DFT results

- wurtzite aluminum nitride, Na_{Al} center, charge 0, spin 1, about Cs symmetry, nucleus: N with 3 Al at 1.82 to 1.84 Å and 1 Na at 2.20 Å, 3.55 Å from the atom with the most spin: HSE06 hybrid DFT ¹⁴N Fermi contact hyperfine constant 1.53 MHz, ¹⁴N anisotropic hyperfine constant b (A∥ = a + 2b) 1.61 MHz, quadrupolar coupling constant CQ for nitrogen-14 -0.35 MHz, EFG asymmetry (Vxx − Vyy)/Vzz 0.31, integrated spin magnetization in the atom's Voronoi volume 0.066 electrons, local s-channel spin population (PAW-sphere projection) 0.002 electrons